{"formula": "Cs3NaAu2As2", "sg": "Pm", "xc": "SevenNet-l3i5 (machine-learned potential)", "Debye temperature from elastic constants [K]": 88.85}
{"formula": "Ag3Cu", "sg": "P-6m2", "xc": "DFT (PBEsol)", "Debye temperature from elastic constants [K]": 257.1}
{"formula": "orthorhombic HLi₂PSr", "sg": "Cmcm, no. 63", "xc": "PET-OMAD-S (machine-learned potential)", "Debye temperature from elastic constants [K]": 441.6}
{"formula": "Sc6GeS5", "sg": "C2/m", "xc": "DFT (PBEsol)", "Debye temperature from elastic constants [K]": 502.6}
{"formula": "tetragonal AuPt", "sg": "P4/mmm, no. 123", "xc": "DFT (PBEsol)", "Debye temperature from elastic constants [K]": 190.9}
{"formula": "orthorhombic Br₃ClFr₃K", "sg": "Amm2, no. 38", "xc": "hybrid DFT (HSE06)", "Debye temperature from elastic constants [K]": 102.9}
{"formula": "orthorhombic MgPb₂S₃", "sg": "Immm, no. 71", "xc": "DFT (PBEsol)", "Debye temperature from elastic constants [K]": 254.6}
{"formula": "monoclinic AlKS₂", "sg": "C2/c, no. 15", "xc": "DFT (PBEsol)", "Debye temperature from elastic constants [K]": 243.2}